Computed values

compound & symmetry & functional & density [g cm⁻³] & energy above the convex hull of competing phases [meV per atom] & energy of cohesion [eV per atom] & DOS at the Fermi level [per eV per atom] \\
\hline
FePtSi & Pnma & r²SCAN & 11.24 & 83 & 5.43 & 0.31 \\